According to r²SCAN, Hf5Ru6Sn (space group Immm) has a CIELAB lightness L* of 75, a CIELAB a* of 0.00, a colour coordinate b* of 2 and a C* value in CIELAB color space of 2.
At the r²SCAN level, Ba4Zn (space group Pm-3m) shows a CIELAB lightness L* of 80, a CIELAB a* of -8, a colour coordinate b* of 6 and a C* value in CIELAB color space of 10.
At the r²SCAN level, HfZrGa2 (space group I41md) shows a CIELAB lightness L* of 71, a CIELAB a* of 3, a colour coordinate b* of 0.00 and a C* value in CIELAB color space of 3.
According to r²SCAN, HfCu₁₂ (space group I4/mmm) has a CIELAB lightness L* of 82, a CIELAB a* of 4, a colour coordinate b* of -2 and a C* value in CIELAB color space of 5.
At the r²SCAN level, PdAg₄ (space group C2/m) shows a CIELAB lightness L* of 81, a CIELAB a* of 4, a colour coordinate b* of 1 and a C* value in CIELAB color space of 4.
According to r²SCAN, TaVCr (space group Imma) has a CIELAB lightness L* of 84, a CIELAB a* of -1, a colour coordinate b* of -1 and a C* value in CIELAB color space of 1.
At the r²SCAN level, TiRhP (space group Pnma) shows a CIELAB lightness L* of 78, a CIELAB a* of -1, a colour coordinate b* of 1 and a C* value in CIELAB color space of 1.
According to r²SCAN, Y₂Cu₄AlGe₃ (space group P4̄m2) has a CIELAB lightness L* of 76, a CIELAB a* of -2, a colour coordinate b* of 0.00 and a C* value in CIELAB color space of 2.
At the r²SCAN level, Y5GeSe4 (space group I4/m) shows a CIELAB lightness L* of 56, a CIELAB a* of -7, a colour coordinate b* of -5 and a C* value in CIELAB color space of 9.
At the r²SCAN level, V₂Rh₃Pd (space group Cmmm) shows a CIELAB lightness L* of 87, a CIELAB a* of 1, a colour coordinate b* of 0.00 and a C* value in CIELAB color space of 1.
At the r²SCAN level, BaRhPdSi₂ (space group I4̄m2) shows a CIELAB lightness L* of 73, a CIELAB a* of 5, a colour coordinate b* of 5 and a C* value in CIELAB color space of 7.
According to r²SCAN, CoPtP (space group F4̄3m) has a CIELAB lightness L* of 79, a CIELAB a* of 0.00, a colour coordinate b* of 3 and a C* value in CIELAB color space of 3.
At the r²SCAN level, Ti₄RuCu (space group P4/mmm) shows a CIELAB lightness L* of 81, a CIELAB a* of -1, a colour coordinate b* of 2 and a C* value in CIELAB color space of 2.
According to r²SCAN, ordered SrGe₀.₂₅Si₀.₇₅ (space group Pmm2) has a CIELAB lightness L* of 69, a CIELAB a* of -6, a colour coordinate b* of 0.00 and a C* value in CIELAB color space of 6.
According to r²SCAN, Sc3CuC2 (space group P63/mmc) has a CIELAB lightness L* of 83, a CIELAB a* of -2, a colour coordinate b* of 6 and a C* value in CIELAB color space of 6.
At the r²SCAN level, Ca₂Cu₄ZnGa₃ (space group P4̄m2) shows a CIELAB lightness L* of 88, a CIELAB a* of -3, a colour coordinate b* of 5 and a C* value in CIELAB color space of 5.